Computed values

We ran r2SCAN molecular dynamics on one impact of a neutral 50 eV Ar atom on surface obtained by adding 13.5 F atoms per nm² to pristine Si(100) with tilted dimers in p(2×2) order (incident at 30° from the normal, on a line that passes 1.53 Å from F 1.0 Å above the top and 1.74 Å from F 0.9 Å above the top, slab at 0 K, at the moment of the greatest force on the projectile) (remark: one trajectory, not a mean) and found that its projectile force F_proj is 41.7 eV/Å, its projectile distance to the closest silicon atom is 1.51 angstrom, its depth of the impinging particle referenced to the topmost atom of the host (positive downwards) is -0.20 angstrom and its instantaneous projectile kinetic energy is 11.30 eV.

When one impact of a neutral 50 eV Ar atom on β-Si3N4(0001) surface with 6.0 OH/nm² and 6.0 NH/nm² (incident along the normal, on a line that passes 1.51 Å from H 1.1 Å above the top and 0.44 Å from H 0.5 Å above the top, slab at 0 K, at the moment of the greatest force on the projectile) is calculated with r2SCAN molecular dynamics (remark: one trajectory, not a mean), the projectile force F_proj is 32.3 eV/Å, the projectile distance to the closest nitrogen atom is 1.56 angstrom, the depth of the impinging particle referenced to the topmost atom of the host (positive downwards) is -1.07 angstrom and the instantaneous projectile kinetic energy is 27.11 eV.